First-principles data

Compound & Space group & Case & Theory & Remark & Result \\
\hline
Mo(110), with half a layer of O in threefold hollows (2×1) & - & surface Mo atom (bonded to H, O and 10 Mo, and to O of the adsorbate; 1.1 Å below the adsorbate-free surface's top heavy atom) beside the adsorbed product of the step MeOH → OMe* + H* (MeOH dissociates at a bond to H), coverage 0.89 per nm² & PBEsol ΔSCF on r2SCAN+rVV10 geometries & the product may have lower forms & core-level Mo 3d5/2 binding energy (from the Fermi level, calibrated to one measured line) 228.18 eV; core-level Mo 3d5/2 binding-energy shift (relative to the substrate's own line) 0.29 eV \\
InCl$_{3}$ adsorption complex on fully NH-terminated TiN(111), the NH sitting in the following N layer positions & - & coverage 1.08 per nm², intact & vdW-DF2 & an idealized termination & shortest bond from adsorbate In to surface N 2.29 Å \\
amorphous In-Zn-O with In:Zn = 1:5 & - & O atom (bonded to 2 In and 2 Zn; 2.43 Å from the defect) at an O vacancy (charge +2; the missing O was bonded to 3 In; nearest metals In at 2.1 Å, In at 2.3 Å, In at 2.9 Å, Zn at 2.9 Å and Zn at 3.1 Å) & HSE06 on r2SCAN geometries & such values missed their lab check; a learned potential made the glass; includes a lasting rearrangement of the glass & quadrupole coupling C_Q of ¹⁷O 4.47 MHz \\
N-adsorbed Ru(0001) (θ = 5.3 N/nm², initially adsorbate-free surface) & - & reaction N(g) → N(surface), 0.76 nm² cell & r2SCAN+rVV10 & this method missed its lab check & mean reaction energy (from zero up to this coverage) -5.85 eV \\
otherwise clean Ge(001)-2×1 & - & reaction H* + H* → H2(g) (recombinative desorption) at neighbouring atoms of two dimers in one row (Ge-H and Ge-H), 2.56 nm² cell & transition-state theory on r2SCAN+rVV10 & this method missed its lab check on barriers & log10 of the rate constant of crossing the barrier in s⁻¹ (300 °C) 0.6; log10 of the rate constant of crossing the barrier in s⁻¹ (400 °C) 2.5; log10 of the rate constant of crossing the barrier in s⁻¹ (500 °C) 3.9 \\
Al$_{3}$Ru$_{2}$ & I4/mmm & N bound to the Ru vacancy, N next to 5 Al & PBEsol on rescaled r2SCAN geometries & not checked against measurements & binding energy of interstitial N to the vacancy (positive if they attract, without zero-point energy) 1.02 eV; binding energy of interstitial N to the vacancy (positive if they attract, with zero-point energy from r2SCAN) 1.03 eV \\
reaction Rh(cod)(Cp)* → Rh(cyclo[CH2CH2CHCHCH2CHCHCH])(Cp)* + H* on Rh(111) precovered with 5.1 O per nm² & - & 1.57 nm² cell, cod: 1,5-cyclooctadiene & RPBE//rev-vdW-DF2 & - & energy of the transition state less that on the clean surface, both relative to the gas -0.31 eV \\
layered hexagonal (held flat) GaN with Ge on 12.5% of the cation sites and compensating vacancies on 4.17% of the cation sites & - & stress-free, one quasi-random Ga40Ge6N48 cell & DFT (LDA) & not checked against measurements & lattice constant a 3.268 Å; lattice constant c 4.662 Å \\
gaseous ZrH2F⁻ & - & triplet, anion of: fluorodihydridozirconium & ωB97X-D3(BJ) & a ground state's spin is unsure & harmonic wavenumber (mode 1 of 6 in ascending order) 141 cm-1; harmonic wavenumber (mode 2 of 6 in ascending order) 254 cm-1; harmonic wavenumber (mode 3 of 6 in ascending order) 447 cm-1; harmonic wavenumber (mode 4 of 6 in ascending order) 575 cm-1; harmonic wavenumber (mode 5 of 6 in ascending order) 1302 cm-1; harmonic wavenumber (mode 6 of 6 in ascending order) 1387 cm-1 \\
the gas-phase reaction ZnMeBr → ZnBr + Me & - & - & a collision-limit estimate on CCSD(T)//PBE0-D3(BJ) & not checked against measurements & log10 of an upper bound on the high-pressure rate constant in s⁻¹ (200 °C) -17.7; log10 of an upper bound on the high-pressure rate constant in s⁻¹ (300 °C) -11.4; log10 of an upper bound on the high-pressure rate constant in s⁻¹ (400 °C) -7.1 \\
nickel substituted on the Al sublattice at the symmetric (101)[010] tilt grain boundary in θ-CuAl$_{2}$ & - & 4.34 solute atoms per nm² & LAK + Landauer transport & the same calculation in r2SCAN missed its lab check on pure metals' clean boundaries; a lower structure of the clean boundary exists; the functionals differ widely on the added resistance; may not be converged & specific resistance added to the clean boundary's 0.060 fΩ m²; specific resistance 0.736 fΩ m²; mean electron reflection probability 41.3 %; Landauer conductance per area 0.5613 ×10¹⁵ S/m² \\
gaseous GaMe2(OCH2CF3) & - & name: dimethyl(2,2,2-trifluoroethoxo)gallium & binary-encounter-Bethe (BEB) theory on Hartree-Fock orbitals with an ωB97M-V threshold & not checked against measurements & total electron-impact ionization cross section at 100 eV 15.9 Å²; total electron-impact ionization cross section at 200 eV 13.8 Å²; total electron-impact ionization cross section at 500 eV 8.79 Å²; total electron-impact ionization cross section at 1000 eV 5.55 Å² \\
glassy Ga$_{2}$O$_{3}$ & - & Ga atom (neighbours O at 1.87, 1.88, 1.95 and 2.01 Å; H at 2.12 Å; nearest metal Ga at 2.63 Å; 1.9 Å from the defect) at an O vacancy holding one H (charge 0; as H on metal; the missing O was bonded to 3 Ga; nearest metals Ga at 1.7 Å, Ga at 1.9 Å, Ga at 2.1 Å, Ga at 2.8 Å and Ga at 3.1 Å) & HSE06 on r2SCAN geometries & not checked against measurements; a learned potential made the glass; this method's Ga and In couplings were 30 to 70% too small in two measured radicals; the isotropic part lacks core polarization; this form is never the stable one in HSE06 & isotropic ⁶⁹Ga hyperfine coupling 1230 MHz; principal ⁶⁹Ga hyperfine value (smallest in size) 1193 MHz; principal ⁶⁹Ga hyperfine value (middle in size) 1197 MHz; principal ⁶⁹Ga hyperfine value (largest in size) 1301 MHz \\
pristine Cu(111) & - & MoCl5 adsorbed on a full inhibitor layer of pyridine (bound by pyridine → C5H4N* + ½ H2; 4.7 per nm²), 1.48 nm² cell & transition-state theory on rev-vdW-DF2//r2SCAN+rVV10 & not checked against measurements; each molecule is taken to wait as the bound ion; the adsorbed precursor is ionized, so this holds only at about one per cell; with estimated vibrations & Arrhenius activation energy of molecular desorption (400 °C) 1.90 eV; log10 of the rate constant of molecular desorption in s⁻¹ (250 °C) -1.5; log10 of the rate constant of molecular desorption in s⁻¹ (400 °C) 2.6; log10 of the rate constant of molecular desorption in s⁻¹ (550 °C) 5.2 \\
coherent epitaxial Pd film on W(110) & - & - & r2SCAN+rVV10 & this method missed its lab check on wetting & binding energy per atom of the first monolayer against free atoms (positive if bound) 5.33 eV; energy per atom to bury the first monolayer under the substrate's top layer 1.37 eV \\
substitutional V on the Ru site in amorphous Ru$_{50}$Ta$_{50}$ & - & mean over sites & DFT-r2SCAN & this method missed its lab check; a learned potential made the glass; only 1 site gave a value; sites were chosen for an easy hop of the host's atom & activation energy of the vacancy hop relative to Ru's own (barrier difference less binding) 0.02 eV \\
bixbyite In2O3 & Ia-3 & Mn migration by the interstitial mechanism, path: the lowest for long-range travel, charge +3 & DFT-HSE06 & depends on the cell's size; not checked against measurements & migration barrier 0.71 eV \\
gas-phase dissociative ionization e⁻ + ZnMe2(NMe3) → ZnMe(NMe3)⁺ + CH3 + 2 e⁻ & - & - & r2SCAN-D4//ωB97X-D3(BJ) & not checked against measurements & thermochemical threshold energy at 0 K 7.70 eV \\
Cu$_{2}$O(100) with 5.6×10¹⁴ cm⁻² bridging OH (copper native oxide model) & - & full inhibitor layer of (dimethylamino)trimethylsilane (bound by SiMe3(NMe2) + H* → SiC3H9* + C2H7N), 1.43 nm² cell, 2.8 molecules per nm² & HSE06-D3(BJ)//r2SCAN+rVV10 & r2SCAN+rVV10 missed its lab check on layers' densities and losses & mean reaction energy per molecule -1.11 eV; reaction energy of putting back the most weakly held molecule -1.09 eV \\
O-doped wurtzite Al$_{0.75}$Sc$_{0.25}$N with O on 12.5% of anion sites and charge-compensating vacancies on 4.17% of cation sites & - & stress-free, one quasi-random Al34Sc12N42O6 cell & r2SCAN+rVV10 & this method missed its lab check & optical permittivity perpendicular to c 4.55; optical permittivity along c 4.69 \\
polar orthorhombic (Pca21) HfO2 with La on 6.25% of the cation sites, compensating vacancies on 1.56% of the O sites and uncompensated vacancies on 1.56% of the O sites & - & stress-free, one quasi-random Hf30La2O62 cell & r2SCAN+rVV10 & - & mean Born effective charge of La 3.95 e; mean Born effective charge of Hf 5.17 e; mean Born effective charge of O -2.63 e \\
gas-phase ion-pair formation e⁻ + SiF3(hfac) → SiF3⁺ + hfac⁻ + e⁻ & - & hfac: hexafluoroacetylacetonato & B2GP-PLYP-D3(BJ)//ωB97X-D3(BJ) & not checked against measurements & thermochemical threshold energy at 0 K 9.69 eV \\
hydroxyl-terminated monoclinic HfO$_{2}$($\bar{1}$11) with 2.3 terminal and 2.3 bridged OH per nm² & - & band of the bend of OH bonded to Hf (one mode per cell) at the reacting site before the step O-H* + WF6 → O-WF5* + HF, 1.3 nm² cell & rev-vdW-DF2 & such values missed their lab check in r2SCAN+rVV10 & harmonic wavenumber 682 cm-1 \\
amorphous Si3N4 with 4.3 NH2 and 4.3 NH per nm² & - & reaction Ru(dmbd)(CO)3 → RuC9H10O3(NH2)* (in which the surface's Si-N bond parts, with what it took from the surface in brackets; Ru(dmbd)(CO)3 = tricarbonyl(2,3-dimethylbutadiene)ruthenium) at a full inhibitor layer of acetylacetone (enol) (bound by Hacac + NH2* → C5H7O2* + NH3; 3.4 per nm²), 1.16 nm² cell & r2SCAN+rVV10 & not checked against measurements; from a constrained structure, not a true saddle; its edge-sharing tetrahedra may be unusually reactive; one patch of a glass that a learned potential made; other bonds change too; the slab has a lower form & transition-state energy (relative to the separated reactants) 3.36 eV; activation barrier (from the adsorbed state) 3.95 eV; shift of the transition-state energy by the inhibitor (inhibited less uninhibited surface, each at its best site) 2.36 eV \\
gaseous OsCl4 & - & name: osmium tetrachloride & ωB97X-D3(BJ) & a ground state's spin is unsure & zero-point energy 0.139 eV; lowest harmonic wavenumber 75 cm-1; highest harmonic wavenumber 414 cm-1 \\
gas-phase dissociative ionization e⁻ + Mo(O)Et → MoO + C2H5⁺ + 2 e⁻ & - & - & PBE0-D3(BJ)//ωB97X-D3(BJ) & not checked against measurements & thermochemical threshold energy at 0 K 10.80 eV \\
star-C4 adsorbed on Al/Ir-terminated IrAl(110) & - & star-C4: three bare carbon atoms around a fourth & rev-vdW-DF2 & this method missed its lab check & formation energy (against CH4(g) and H2(g)) 9.22 eV \\
OH-terminated SiO$_{2}$(101) (α-cristobalite, single silanols, 4.9 OH nm⁻²) & - & etch step (*O)3SiBr + HCl(g) → (*O)2SiBrCl + *OH (HCl breaking the Si-O back bond), 1.63 nm² cell & transition-state theory on r2SCAN+rVV10 & this method missed its lab check on barriers & log10 of the rate of crossing the barrier in s⁻¹ (from the gas at 1 Torr, per free site, 25 °C) -23.1; log10 of the rate of crossing the barrier in s⁻¹ (from the gas at 1 Torr, per free site, 250 °C) -12.4; log10 of the rate of crossing the barrier in s⁻¹ (from the gas at 1 Torr, per free site, 600 °C) -6.6; log10 of the rate constant of crossing the barrier in s⁻¹ (from the adsorbed state, 25 °C) -18.4; log10 of the rate constant of crossing the barrier in s⁻¹ (from the adsorbed state, 250 °C) -5.5; log10 of the rate constant of crossing the barrier in s⁻¹ (from the adsorbed state, 600 °C) 1.4 \\
thermal ALD of NiAl on Al/Ni-terminated NiAl(110) from Ni(EtCp)2, then AlH(CH3)2 & - & doses: 10 Pa for 2 s then 100 Pa for 10 s, with 5 s purges & a mean-field microkinetic model on RPBE//rev-vdW-DF2 (worse than guessing on published processes) & this model missed its lab check; growth from the precursor alone may be false; the model has no sink for the precursor's carbon, so any that stays limits growth; saturation is unsure, as dense layers rebuild the surface; no growth of NiAl, with solid C favoured; that may be false, as this functional puts deposition too far uphill & net Al growth per cycle (100 °C) 0.00 atoms/nm²; net Ni growth per cycle (100 °C) 0.00 atoms/nm²; net Al growth per cycle (200 °C) 0.00 atoms/nm²; net Ni growth per cycle (200 °C) 0.00 atoms/nm² \\
glassy InGaZnO$_{4}$ & - & In atom (bonded to 5 O; 3.46 Å from the defect) at interstitial H (charge +1; as a hydroxyl; nearest metals Ga at 2.4 Å, Zn at 2.5 Å, In at 2.7 Å, Ga at 2.8 Å and In at 3.1 Å) & DFT-r2SCAN & such values missed their lab check, which had only other elements; a learned potential made the glass & quadrupole coupling C_Q of ¹¹⁵In 289 MHz; field-gradient asymmetry η 0.16 \\
fluorine-doped TiO$_{2}$ anatase (4 F in place of oxygen and 1 vacant titanium site in 8 formula units) & - & lowest arrangement found, stress-free & DFT (LDA) & the same calculation in r2SCAN+rVV10 missed its lab check; these methods wrongly put other TiO2 phases below rutile & energy relative to the rutile phase 19.8 meV per formula unit \\
Ge DB (Ge_2Si back-bonded) near SiO$_{2}$/relaxed Si$_{0.25}$Ge$_{0.75}$(001) & - & 0.5 Å into the Si0.25Ge0.75 from interface 2, total charge +1, reaction: Ge-H + H on an anion → bare Ge + H2 & HISS & one path at one site in one model; the same calculation in HSE06 missed its lab check & energy of the initial state relative to the neutral dangling bond alone, H2 in the gas and a hole at the valence edge of Si0.25Ge0.75 0.04 eV; energy of the transition state relative to the neutral dangling bond alone, H2 in the gas and a hole at the valence edge of Si0.25Ge0.75 0.81 eV; energy of the final state relative to the neutral dangling bond alone, H2 in the gas and a hole at the valence edge of Si0.25Ge0.75 0.34 eV \\